fluorinated rutile SnO2(110), with 9.3 F per nm², reaction Sn* + 4 F* + CO(g) → Sn vacancy + SnF4(CO)(g) at a top Sn atom (originally bonded to 5 O and 1 F), 1.29 nm² cell by rev-vdW-DF2//r2SCAN+rVV10 (remark: not checked against measurements; sensitive to the slab's thickness) → overall reaction energy per atom removed 4.43 eV
W diffusion along the coincidence interface between Ru (0001) and the Ti-terminated (111) face of TiN, commensurate 16:13 interface supercell, rotated 13.9°, TiN strained 0.3%/0.3% by r2SCAN (remark: this method missed its lab check; an idealized interface) → migration barrier of the pair of substitutional W and a vacancy on Ru sites (along [2-1-10]) 2.67 eV, migration barrier of the pair of substitutional W and a vacancy on Ru sites (along [01-10]) 2.67 eV
h-BN in P63/mmc, Mg on B's site next to interstitial H, at the measured lattice, charge +1, spin 1/2, about C1 symmetry, nucleus: B with 3 N at 1.44 to 1.45 Å, 1.44 Å from the atom with the most spin by DD-PBE0 on HSE06 geometries → isotropic ¹¹B hyperfine coupling a -13.8 MHz, axial ¹¹B hyperfine coupling b (A∥ = a + 2b) 5.01 MHz, quadrupole coupling eQVzz/h of ¹¹B 3.68 MHz, net spin on the atom (in its Voronoi cell) 0.005 electrons
Si-site Hf near the boundary between SiO₂ and polar-face 4H-SiC, 2.5 Å into the amorphous SiO2 from interface 2, the C face, (000-1), of 4H-SiC against SiO2, at a site bonded to 1 C + 3 O by HSE06 (remark: one site in one model; its rebonding leaves an atom further out short of a bond) → net spin moment (charge state -2) 0.00 μB, length of the Hf atom's shortest bond, to O (charge state -2) 1.916 Å, intrinsic atomic orbital (IAO) charge of the Hf atom (charge state -2) 1.57 e